First-principles data

[PBEsol] TaGe (F-43m): calculated density = 8.731 g/cm3, average nearest-neighbour interatomic distance = 2.502 Å, lattice parameter along the a axis = 5.778 Å, ⟨dNN⟩ (Ta site, 4-fold coordination) = 2.502 Å